Computed values

formula & system & method & remark & stable defect charge at E$_{F}$ − E$_{V}$ = 0, with E$_{V}$ that of a-ZrO$_{2}$ [e] & equilibrium charge state at E$_{F}$ = E$_{C}$ in a-ZrO$_{2}$ [e] \\
\hline
O vacancy in the vicinity of the a-Al$_{2}$O$_{3}$/a-ZrO$_{2}$ interface & at a depth of 0.6 Å in amorphous ZrO$_{2}$ from interface 2, with 1 Al and 3 Zr nearest neighbors & HSE06 hybrid DFT & one site in one model; shallow levels aren't counted; a nearby site is lower; a lower state of another sort isn't counted; a lower structure may be missing & 2 & 0.00 \\